## Ca2Ag3Ga in Cm
r²SCAN results
unscreened free-electron (Drude) plasma energy: 3.79 eV
minimum unscreened ħω_p over polarizations: 2.89 eV
lowest plasmon excitation energy: 10.42 eV
localized surface plasmon resonance quality factor −ε1/ε2 at 633 nm: 0.70
αs (opaque sample): 32 %
visible light transmission (VLT) through a 10 nm film: 31 %

## FrRa2Zn2F9 in R3m
r²SCAN results
average QTAIM charge of Fr: 0.94 e
average QTAIM charge of Ra: 1.77 e
average QTAIM charge of Zn: 1.49 e
average QTAIM charge of F: -0.83 e

## Sc6PtAg5 in Immm
r²SCAN results
worst-axis ρ0λ: 17.3 ×10⁻¹⁶ Ω m²

## NiMnIn2O6 in P21/c
r2SCAN+U results
bulk modulus B: 194 GPa

## Hf6Fe5Ga in Immm
r²SCAN results
mean Bader basin volume V_Bader of Hf: 14.4 Å^3
mean Bader basin volume V_Bader of Fe: 17.5 Å^3
mean Bader basin volume V_Bader of Ga: 18.9 Å^3

## LaAu3(CN)6·3H2O in P6_3/mcm
r2SCAN+rVV10 shifted to the HSE06 gap results
theoretical optical absorption onset relative to Eg: 0.00 eV
direct-transition absorption onset at α = 10 × 10⁴ cm⁻¹: 2.47 eV
direct contribution to the absorption coefficient at 589 nm: 0.00 per μm
maximum theoretical PV efficiency for a 0.5-micrometer-thick absorber (direct absorption only): 15.5 %

## Ca2YbSbO6 in Pc, 121Sb Mössbauer spectroscopy
r²SCAN results
Sb isomer shift δ (vs. InSb): 8.17 mm/s
nuclear quadrupole coupling constant of antimony: 1.42 mm/s
Sb-site Vzz: -3.24 ×10²¹ V/m²
EFG asymmetry parameter η at the Sb site: 0.73

## Sr3CrN4 in Pnma
r2SCAN shifted to the HSE06 gap results
index of refraction for a-polarized light (589 nm): 2.64
refractive index at 589 nm for light polarized along b: 2.69
n (E ∥ c, λ = 589 nm): 2.62